DFT results

Calculations on a Si_Hf center in monoclinic HfZrO4 (Pc) (polar orthorhombic phase, Hf and Zr in alternate (001) planes, charge +1, spin 1/2, about C1 symmetry, nucleus: Zr with 7 O at 2.10 to 2.22 Å, 2.14 Å from the atom with the most spin) with PBEsol on HSE06 geometries (remark: the isotropic part is numerically unsure by about 3 MHz; the isotropic part lacks core polarization) yield an isotropic hyperfine parameter a for zirconium-91 of 6.92 MHz.